Simulation summary

an anatase TiO2 supercell of 12 formula units with 2 Zn and 4 Sb substituting for Ti (lowest arrangement found, stress-free) was studied in HSE06 on r²SCAN+rVV10 geometries (remark: the same calculation in r2SCAN+rVV10 missed its lab check; these methods wrongly put other TiO2 phases below rutile), where its energy relative to the rutile phase equals 32.5 meV per formula unit.

an anatase cell of 16 TiO2 units in which indium replaces 1 of the titanium atoms and fluorine replaces 1 of the oxygen atoms (lowest arrangement found, stress-free) was studied in DFT (LDA) (remark: the same calculation in r2SCAN+rVV10 missed its lab check; these methods wrongly put other TiO2 phases below rutile), where its energy relative to the rutile phase equals -7.4 meV per formula unit.

α-PbO2-type TiO2 with 2 In and 1 Mo both substituting for Ti per 16 formula units (lowest arrangement found, stress-free) was studied in DFT-PBEsol (remark: the same calculation in r2SCAN+rVV10 missed its lab check; the rutile cell can't hold a distortion that may lower it; these methods wrongly put other TiO2 phases below rutile; the α-PbO2-type cell's phonons weren't tested), where its energy relative to the rutile phase equals -40.5 meV per formula unit.

Within r²SCAN+rVV10, α-PbO2-type TiO2 with 4 P for Ti and 1 Ti vacancy in 12 formula units (lowest arrangement found, stress-free) (remark: this method missed its lab check; the rutile cell is partly reconstructed; the α-PbO2-type cell is probably only metastable; the α-PbO2-type cell is partly reconstructed; these methods wrongly put other TiO2 phases below rutile; the α-PbO2-type cell's phonons weren't tested) is found to have an energy relative to the rutile phase of 191.0 meV per formula unit.